Calculated properties

We ran HSE06 ΔSCF on r2SCAN+rVV10 geometries on a C atom (in C6H18N3Zr; bonded to 3 H and N; one of 6 alike) of reacted Zr(NMe2)4 (split into C6H18FN3Zr (with F from the slab, on O and Si) and C2H6N (on Si)) on (101) face of alpha-cristobalite (SiO₂) bearing 4.9 fluorine atoms per square nanometer (at a coverage of 0.61/nm²) (remark: not checked against measurements; other products may be lower) and found that its C 1s CLS relative to gas-phase Zr(NMe2)4 reference (C bonded to 3 H and N, mean over 8 atoms) is 1.18 eV.
When a C atom (bonded to 1 H at 1.10 Å and 3 Si at 1.86 to 1.87 Å; bonded to the added H; 1.1 Å into the 4H-SiC from the interface) at interstitial H (charge 0; spin moment 1 μB; 0.1 Å into the 4H-SiC from the interface) in a stack of SiO₂ on (11̄00)-oriented SiC (4H polytype) is calculated with HSE06 ΔSCF (remark: atoms' shifts narrowly missed their lab check; one small model of the interface; the mean of any spin-split line), the ΔBE(C 1s) vs. the interior average of defect-free 4H-SiC is 0.08 eV.
We ran r2SCAN ΔSCF on r2SCAN+rVV10 geometries on a C atom (bonded to H, 2 C and Co, and to Ru of the surface; one of 4 alike) of intact adsorbed CoCp2 on bare (0001)-oriented ruthenium surface (at a coverage of 0.99/nm²) (remark: not checked against measurements; may be in another magnetic state) and found that its C 1s BE shift from C with 4 bonded H neighbors in CH₄ vapor (WF of the adsorbate-free surface added) is -1.39 eV, its initial-state C 1s binding energy shift (vs. C bound to 4 H in gaseous CH₄, work function of the adsorbate-free surface added) is 3.40 eV and its final-state (FS) term of the C 1s CLS (ref. C bound to 4 H in CH₄ gas, adsorbate-free surface WF added) is -4.79 eV.
When a C atom (in CH3O; bonded to 3 H and O) of the adsorbed product of the step OH* + MeOH → OMe* + H2O on hydroxylated bixbyite In₂O₃(111) surface with 3.4 bridging OH groups per nm² (at a coverage of 0.56/nm²) is calculated with r2SCAN ΔSCF on r2SCAN+rVV10 geometries (remark: not checked against measurements; the product may have lower forms), the BE(C 1s) − BE(1s of C bonded to 3 H and O in gaseous MeOH) is -2.06 eV, the initial-state part of the C 1s shift (relative to C bonded to 3 H and O in gaseous MeOH) is -0.32 eV and the final-state (screening) part of the C 1s shift (relative to C bonded to 3 H and O in gaseous MeOH) is -1.74 eV.
When a C atom (in C9H17N2Zr; bonded to 3 H and N; one of 4 alike) of the adsorbed product of the step N-H* + ZrCp(NMe2)3 → N-Zr(C5H5)(NMe2)2* + HNMe2 on AlN(101̄0) with one NH₂ adsorbed at each top-layer Al site and one H at each top-layer N site (at a coverage of 1.08/nm²) is calculated with HSE06 ΔSCF on r2SCAN+rVV10 geometries (remark: not checked against measurements; the product may have lower forms), the ΔBE(C 1s) relative to C bound to 3 H and N in CpZr(NMe2)3 vapor is -1.37 eV.
We ran r2SCAN ΔSCF on r2SCAN+rVV10 geometries on a C atom (in C8H24N4Ta; bonded to 3 H and N; C-N 1.45 Å; one of 2 alike) of the adsorbed product of the step Ta(NMe2)5 → Ta(NMe2)4* + NMe2* on clean anatase TiO₂(101) (at a coverage of 0.86/nm²) (remark: not checked against measurements; the product may have lower forms) and found that its C 1s core-level shift vs. C bonded to 3 H and N in gas-phase Ta(NMe2)5 is 0.83 eV, its initial-state part of the C 1s shift (relative to C bonded to 3 H and N in gaseous Ta(NMe2)5) is 1.86 eV and its final-state (screening) part of the C 1s shift (relative to C bonded to 3 H and N in gaseous Ta(NMe2)5) is -1.03 eV.
When a C atom (in C6H6N; bonded to H and 2 C, and to Si of the surface) of reacted aniline (split into C6H6N (on Si) and H (on N)) on bare (101̄0) β-Si₃N₄ (at a coverage of 0.76/nm²) is calculated with HSE06 ΔSCF on r2SCAN+rVV10 geometries (remark: not checked against measurements; other products may be lower; less sure, as electrons probably drifted into a level that the hole pulls down), the core-level C 1s binding-energy shift (relative to C bonded to H and 2 C in gaseous aniline, C-C 1.39 to 1.40 Å) is 1.69 eV.
We ran PBEsol ΔSCF on r2SCAN+rVV10 geometries on a C atom (in C8H13Pt; bonded to 3 H and C) of reacted Pt(MeCp)Me3 (split into C8H13Pt (on Ga and N) and CH3 (on Ga)) on clean GaN(101̄0) slab (at a coverage of 1.01/nm²) (remark: not checked against measurements; other products may be lower) and found that its core-level C 1s binding-energy shift (relative to C bonded to 3 H and C in gaseous Pt(MeCp)Me3) is -0.64 eV.